Calculated properties

MnIn2GaO6 (space group P1, No. 1) by r²SCAN+U → C11 308 GPa, C12 158 GPa, C13 106 GPa, C22 308 GPa, C23 107 GPa, C33 229 GPa
ordered ScPtGa0.5Al1.5 (space group Cm, No. 8) by r2SCAN → average Bader volume of Sc 11.5 Å^3, average Bader volume of Pt 32.5 Å^3, average Bader volume of Ga 18.3 Å^3, average Bader volume of Al 10.3 Å^3
CmHBr2 (space group P63/mmc, No. 194) by r²SCAN+rVV10 → electron effective mass mn* (density of states) 13 m₀, Nc at room temperature 1.1e+21 per cm³, separation between the lowest conduction band and the next one of the same spin 0.00 eV, effective mass of a hole (m*h) 1.4 m₀, hole density-of-states effective mass 1.5 m₀, effective DOS Nv (T = 300 K) 4.5e+19 per cm³
Zr2ZnSi (space group P21/m) by r2SCAN → C46 21.3 GPa
RhPt3Sn (space group Cmcm, No. 63) by r2SCAN → density of states at the Fermi energy 0.76 per eV per atom
Rb2CuTe2 (space group C2/m, No. 12) by r²SCAN+rVV10 → spectral position of the reflectivity minimum 620 nm, reflectance at the dip minimum 5 %
Hf2TiIr3 (space group Immm) by r2SCAN (remark: metallic, and in good metals electrons carry most of the heat) → Pugh ratio (K/G) 2.48, speed of sound (longitudinal) 4.61 km s⁻¹, S-wave velocity VS 2.36 km s⁻¹, Debye velocity 2.65 km s⁻¹, Debye temperature (ΘD) 307 K, amorphous limit of the lattice thermal conductivity 0.79 W/(m·K)
La4PtAg2In (space group R-3m, No. 166) by r2SCAN → Vzz at the Ag nucleus 0.43 ×10²¹ V/m², quadrupole asymmetry parameter for silver 0.00, Vzz at the In nucleus -7.21 ×10²¹ V/m², quadrupole asymmetry parameter for indium 0.00, In quadrupolar coupling constant CQ (absolute value) 135 MHz, highest nuclear quadrupole resonance frequency of indium 22.4 MHz